Simulation summary

amorphous SiO2 with 4.1×10¹⁴ OH/cm², (cyclopentadienyl)tris(dimethylamido)hafnium adsorbed on a full inhibitor layer of butylphosphonic acid (bound by BuPO3H2 + OH* → PC4H10O3* + H2O; 3.4 per nm²), surface cell area 1.45 nm² / optB88-vdW//r2SCAN+rVV10 (remark: not checked against measurements; one patch of a glass that a learned potential made; the slab has a lower form) / molecular adsorption energy (negative if bound): -1.13 eV